Calculated properties

monoclinic BaYCuSe3 [No. 11] by HSEsol => calculated min. direct gap 1.43 eV, mass density 5.55 g/cm^3, decomposition energy (negative if stable) 27 meV atom⁻¹
CsTaWO6 [Ima2] by r2SCAN => calculated min. direct gap 3.79 eV
orthorhombic CaCuO2Br [No. 65] by r2SCANh => calculated min. direct gap 0.75 eV, mass density 4.04 g/cm^3, decomposition energy (negative if stable) 56 meV atom⁻¹
hexagonal ThZr2I6 [No. 193] by HSE06 => calculated min. direct gap 1.19 eV